Computed values

[r2SCAN] C3F6NO2Y9 (#1), (001) surface: γ_surf = 0.3 J m⁻²